evGW@r2SCAN run on indium nitride (space group P4₂/mnm, #136) finished: median energy of the optical transitions = 4.073 eV
r2SCAN+D4 run on In₂AlPBi₂ (space group I-4m2, #119) (remark: doubtful: it includes the strain energy of another functional's geometry) finished: energy of formation = -0.08 eV per atom
PBEsol run on InNiCoCd (space group F-43m, #216) (remark: not the ground state) finished: density = 9.832 g/cm³, mean distance to the nearest neighbour = 2.664 Å, lattice constant a = 6.153 Å, mean distance from Cd to its 8 nearest neighbours = 2.664 Å
r2SCAN run on Y4Zn2MgAl (space group P4/mmm), 1 + 1 superlattice finished: density = 4.635 g/cm³, mean distance to the nearest neighbour = 3.109 Å, lattice constant a = 3.583 Å, lattice constant c = 15.00 Å, mean distance from Al to its 8 nearest neighbours = 3.130 Å, mean distance from Mg to its 8 nearest neighbours = 3.341 Å